According to r2SCAN, ordered Sn0.25Si0.25Ge0.5SSe (Pm, no. 6) (remark: doubtful: it includes the strain energy of another functional's geometry) has an energy of mixing ΔE_mix (reference states: SnGeS2Se2 and SiGeS2Se2, both in space group P21/m) of 16.20 meV per atom.